{"compound": "Y3H4Cl2", "space_group": "P-3m1", "method": "r²SCAN+rVV10", "magnetization M [μB per atom]": 0.00}
{"compound": "ceria (CeO2)", "space_group": "Fm-3m", "method": "r²SCAN+rVV10", "magnetization M [μB per atom]": 0.00}